Computed values

| crystal | space group | method | result |
|---|---|---|---|
| Hf₄CNCl₄ | P2/m | r2SCAN+rVV10 | formation energy -1.81 eV atom⁻¹ |
| KNaSn | P6₃/mmc | r2SCAN+rVV10 | solar absorptance of a flat surface 47 %; localised surface plasmon Q factor (−ε1/ε2) for 1064 nm light 4.02; reflectivity at 1064 nm 38 %; daylight transmittance at a film thickness of 10 nm 45 %; difference in %R between polarizations (λ = 1064 nm) 85 points |
| ZnC2PH6Cl | P21/c | DD-r2SCANH with spin-orbit coupling | calculated band gap 5.62 eV |
| ErNb₃C₄ | P2/c | isotropic Eliashberg theory in r2SCAN | isotropic Eliashberg Tc 15.2 K |